First-principles data

At the r2SCAN+D3(BJ) level, TiMo3S2Se6 (space group P3m1) shows a unit cell dimension a of 3.306 angstrom, a cell length c of 25.48 angstrom, a calculated density of 6.014 g/cm3 and an average nearest-neighbor distance ⟨dNN⟩ of 2.492 angstrom.
According to HSE06, ZnSb2O6 (space group P-31m) (remark: doubtful: it includes the strain energy of another functional's geometry) has an E_form of -1.42 eV atom⁻¹.
At the WC level, YSc2SnC (space group P4/mmm) (remark: doubtful: it includes the strain energy of another functional's geometry) shows an E_form of -0.81 eV atom⁻¹.
At the HSE06 level, BeGa2Te4 (space group I-4) (under biaxial strain of +2% in the (001) plane) shows a unit cell dimension a of 5.956 angstrom, a cell length c of 11.59 angstrom, a calculated density of 5.324 g/cm3, an average nearest-neighbor distance ⟨dNN⟩ of 2.531 angstrom, a min. Ga–1NN distance of 2.638 angstrom and a longest Ga–neighbour distance in the first coordination sphere of 2.661 angstrom.
According to r2SCAN, ScZn3AlO6 (space group R3m) (at 4.5 gigapascals) has an orientationally averaged effective hole mass (harmonic average) of 1.207 m0.
According to PBEsol, Ag3NbS2Se2 (space group Cmm2) has a calculated minimum direct energy gap of 1.860 eV.
At the PET-OMat-S (machine-learned potential) level, HgZnS2 (space group P63mc) shows an E_form of -0.44 eV atom⁻¹.
At the PET-MAD-S 1.6 (machine-learned potential) level, Cd2Mg6S5Te3 (space group P3m1) shows an arithmetic mean of the Voigt and Reuss shear moduli of 17.24 GPa, an E_VRH of 46.19 GPa, a C11 of 72.36 GPa, a C12 of 38.04 GPa, a C13 of 32.13 GPa and a C33 of 82.11 GPa.
At the optB88-vdW level, C5H5NTe3 (space group P-1) (at 4.5 gigapascals) (remark: doubtful: the gap is so narrow that the bands may be crossed or inverted) shows a calculated electronic band gap of 0.12 eV.
According to r2SCAN, Nb2SiC (space group P63/mmc) has a unit cell dimension a of 3.227 angstrom, a cell length c of 12.33 angstrom, a calculated density of 6.745 g/cm3 and an average nearest-neighbor distance ⟨dNN⟩ of 2.324 angstrom.
At the DD-r2SCANH level, C6Al2Cl10N2S4 (space group P-1) (at 1 gigapascals) shows a calculated electronic band gap of 2.38 eV.
According to r2SCAN+D3(BJ), C20H8N2S4 (space group P21) (at 1.5 gigapascals) has a me* of 7.44 m0.